Ir<sub>6</sub>CoGa<sub>5</sub> in Immm, no. 71, (001) slab, film 12.7 angstroms in thickness
functional: r2SCAN meta-GGA
net magnetic moment: 0.3 μB/atom